Calculated properties

Within B3LYP-D4/C-PCM, the aqueous cleavage of the Ge-Si bond of GeH(GeH3)2-SiH3 (a cluster model of SiGe) by HF (3 further explicit waters, etchant at 1 mol/L, direct path with no adduct) (remark: this method missed its lab check; ωB97M-V's barriers for Ge and SiGe are far above those from measured etch rates) is found to have a free energy rise between the two structures that determine the ωB97M-V barrier (25 °C) of 196.3 kJ mol⁻¹.
Within B3LYP-D4/C-PCM, aqueous Sn-O scission with H3PO4 as the etching species (Sn(OH)3-OSn(OH)3 cluster for SnO2) (3 added explicit waters, c(etchant) = 1 mol/L, via initial addition of the new group to the metal) (remark: this method missed its lab check; rough, as its top isn't a saddle; the metal has fewer neighbors than in many solids, so may react far more easily than its film; the metal may hold too few waters; ωB97M-V's barriers on metals are below measured ones; forms with a further bridge, which can be much lower, were left out) is found to have a free energy rise between the two structures that determine the ωB97M-V barrier (25 °C) of 37.7 kJ mol⁻¹.
Within B3LYP-D4/C-PCM, Si–C bond scission in Si(OH)F2-CH3, a molecular model of low-k organosilicate glass, via acidic hydrolysis with H3O⁺ in water (explicit solvation by 3 further H2O, 1 mol dm⁻³ etchant, by an associative mechanism) (remark: this method missed its lab check; probably too high, as the hydronium must stay beside the bond) is found to have a free energy rise between the two structures that determine the ωB97M-V barrier (25 °C) of 202.1 kJ mol⁻¹.
Within B3LYP-D4/C-PCM, the aqueous cleavage of the B-O bond of [B(OH)2F-OSiH3]⁻ (a cluster model of borosilicate glass) by H3PO4 (3 additional explicit water molecules, 1 M etchant, dissociative pathway) (remark: this method missed its lab check) is found to have a free energy rise between the two structures that determine the ωB97M-V barrier (25 °C) of 34.3 kJ mol⁻¹.
Within B3LYP-D4/C-PCM, the wet-chemical oxidation of the Ge-Ge bond in a GeH2(GeH3)-GeH3 cluster representing germanium by aqueous PAA (peracetic acid) (single-step oxidation in 1 M etchant, 3 extra water molecules treated explicitly) (remark: this method missed its lab check; B3LYP-D4 and ωB97M-V disagree, so the saddle may be misplaced; ωB97M-V's barriers for Ge and SiGe are far above those from measured etch rates) is found to have a free energy rise between the two structures that determine the ωB97M-V barrier (25 °C) of 125.1 kJ mol⁻¹.
the aqueous cleavage of the Si-Si bond of Si(OH)3-SiH3 (a cluster model of silicon) by HF with HCl (3 further explicit waters, etchant at 1 mol/L, its parts already together, associative path) was studied in B3LYP-D4/C-PCM (remark: this method missed its lab check), where its free energy rise between the two structures that determine the ωB97M-V barrier (25 °C) equals 107.6 kJ mol⁻¹.
Si–C scission (cluster: Si(OH)3-CH3, model for: low-k SiCOH, etchant: aq. HF with H3O⁺) (associative mechanism, 3 additional explicit waters, preformed etchant complex at 1 mol/L) was studied in B3LYP-D4/C-PCM (remark: this method missed its lab check), where its free energy rise between the two structures that determine the ωB97M-V barrier (25 °C) equals 172.6 kJ mol⁻¹.
wet-chemical scission of the organosilicate low-k model compound Si(OSiH3)2(CH3)–OSiH3 at its Si–O bond by HF combined with HCl in aqueous medium (associative mechanism, 3 additional explicit waters, preformed etchant complex at 1 mol/L) was studied in B3LYP-D4/C-PCM (remark: this method missed its lab check), where its free energy rise between the two structures that determine the ωB97M-V barrier (25 °C) equals 89.2 kJ mol⁻¹.
Within B3LYP-D4/C-PCM, the reaction of the HF2⁻ anion with GeHF2–SiH3 (model compound for SiGe) that cleaves the Ge–Si linkage in water (explicit solvation by 3 further H2O, 1 mol dm⁻³ etchant, by an associative mechanism) (remark: this method missed its lab check; B3LYP-D4 and ωB97M-V disagree, so the saddle may be misplaced; ωB97M-V's barriers for Ge and SiGe are far above those from measured etch rates) is found to have a free energy rise between the two structures that determine the ωB97M-V barrier (25 °C) of 179.3 kJ mol⁻¹.
Within B3LYP-D4/C-PCM, the aqueous cleavage of the Si-O bond of Si(OH)-O at a corner of the cube Si8O12, whose other corners bear H (a cluster model of SiO2) by HF (3 further explicit waters, etchant at 1 mol/L, associative path) (remark: this method missed its lab check) is found to have a free energy rise between the two structures that determine the ωB97M-V barrier (25 °C) of 66.7 kJ mol⁻¹.
Within B3LYP-D4/C-PCM, aqueous-phase Si–H bond breaking induced by OH⁻ in the Si(GeH3)2(SiH3)–H cluster representing SiGe (explicit solvation by 3 further H2O, 1 mol dm⁻³ etchant, by an associative mechanism) (remark: this method missed its lab check) is found to have a free energy rise between the two structures that determine the ωB97M-V barrier (25 °C) of 98.3 kJ mol⁻¹.
the aqueous-phase scission of the Si-C linkage by HF2⁻ in the Si(OSiH3)3-CH3 cluster representing an organosilicate low-κ dielectric (explicit solvation by 3 further H2O, 1 mol dm⁻³ etchant, by an associative mechanism) was studied in B3LYP-D4/C-PCM (remark: this method missed its lab check), where its free energy rise between the two structures that determine the ωB97M-V barrier (25 °C) equals 189.3 kJ mol⁻¹.